Calculated properties

Formula	Space group	System	Functional	Energy of Ni²⁺'s ³T2 band [eV]	Energy of Ni²⁺'s ³T1(F) band [eV]	Energy of Ni²⁺'s ³T1(P) band [eV]
Ba$_2$ScInO$_5$	No. 46	ion: Ni2+, site: Sc	NEVPT2	0.81	1.46	3.16
MgAs$_2$O$_6$	No. 162	-	NEVPT2	0.73	1.25	2.98